PET-OMat-S (machine-learned potential) run on Ni3Si (Pm-3m) finished: formation energy = -0.45 eV/atom; vs experiment: formation enthalpy -149 kJ/mol (298 K)
PBEsol run on orthorhombic Ti₃HfO₈ (#71) finished: mean electronic relative permittivity = 7.039, long-wavelength refractive index (mean over directions) = 2.653
HSE06@PBE run on orthorhombic Bi₂Se₃ (dibismuth triselenide) (#62), (010)-oriented surface, 8.2 Å thick layer finished: calculated smallest direct gap = 1.856 eV; vs experiment: bulk Bi2Se3 (tetradymite, R-3m): band gap 0.27 eV (298 K)
PBEsol run on trigonal AlGaCO (#156), Si_Al center, sublattice concentration 1/9 finished: lattice constant a = 3.284 Å, lattice constant c = 5.114 Å, mean distance from the doped site to its 4 nearest neighbours = 2.336 Å, change in volume per atom = 1.784 %
PBE run on triclinic Al₄Li₉ (#2) finished: density of states within about 0.4 eV of the Fermi level = 0.265 states/eV per atom
r²SCAN+D3(BJ) run on alpha-quartz germanium(IV) oxide, N_O center, x_N = 16.7% finished: net spin moment of the cell = 1 μB, largest spin moment on one atom = 0.623 μB
r²SCAN+rVV10 run on monoclinic W₃S₄Se₂ (#8), 2D sheet, 2L (remark: doubtful) finished: electron affinity = 3.50 eV
PBEsol run on rhombohedral In₃BiO₆ (#146), neutral v_In center (site 1 of 3), supercell size: 30 atoms (remark: doubtful) finished: net spin moment of the cell = 0.009 μB, largest spin moment on one atom = 0.002 μB